First-principles data

ordered In0.25Ga0.125Al0.625N (Cm, #8), neutral Ga on the In site (site 1 of 2), 32-atom simulation cell, with respect to the elemental phases
functional: BLYP
remark: doubtful: it includes the strain energy of another functional's geometry
energy of formation: -1.86 eV

Ag4PdCa5(101) surface (P4/mmm, #123), film thickness 7.1 Å
functional: HISS
remark: doubtful: it includes the strain energy of another functional's geometry
surface energy per unit area: 0.67 J m-2

Ag3Zr4(100) surface (I4/mmm, #139), film thickness 5.0 Å
functional: HSE06 hybrid DFT
WF: 3.43 eV

Ti4SiC2S (P-6m2, #187)
functional: r2SCAN+D3(BJ)-ATM
theoretical E_g: 0.00 eV

ordered Mg0.75Zn0.25LaSn (C2/m, #12)
functional: r2SCAN meta-GGA
mean Mg–neighbor distance (12 nearest neighbors): 3.281 Å
mean Zn–neighbor distance (12 nearest neighbors): 3.277 Å

Al5Pt4Rh (P4/m, #83)
functional: PBEsol+DMFT
maximum dynamically screened moment of a d shell in the paramagnetic state: 0.073 μ_B
largest instantaneous d-shell moment m_inst: 1.109 μ_B

manganese aluminum(101) surface (P4/mmm, #123), film thickness 12.8 Å
functional: DFT (PBEsol)
theoretical E_g: 0.00 eV

MoW4Nb(110) surface (Amm2, #38), film thickness 7.8 Å
functional: v2-sregTM
WF: 4.31 eV

Al2GeO5(001) surface (Cmcm, #63), film thickness 9.4 Å
functional: SCAN
theoretical E_g: 4.71 eV

In2Zr8C3N3 (P-3m1, #164), W replacing Zr (next to 6 C), 1 of 24 replaced
functional: DFT (PBEsol)
DOS within ~0.4 eV of E_F: 0.296 states/eV per atom

ScSb5Se3Te6 (Cm, #8)
functional: r2SCAN meta-GGA
theoretical E_g: 0.70 eV

Hf2PtSi3 (Fmmm)
functional: optPBE-vdW
DOS within ~0.4 eV of E_F: 0.339 states/eV per atom